{"compound": "RbUO3", "space_group": "No. 221", "system": "Cs_Rb defect, substitution level 1/8", "method": "PBEsol", "net spin magnetic moment per cell [Bohr magnetons]": 8, "largest atomic spin magnetic moment [Bohr magnetons]": 0.851}
{"compound": "La2Mo2C3", "space_group": "C2/m", "method": "PBEsol", "remark": "without LO-TO splitting", "ω_max(Γ) [cm^-1]": 638}
{"compound": "Cu4Ge2SeS5", "space_group": "No. 1", "method": "r2SCAN", "electron effective mass m* [m_e]": 0.10}
{"compound": "ScZr5Rh6", "space_group": "No. 65", "method": "HSE06", "computed electronic band gap [eV]": 0.00}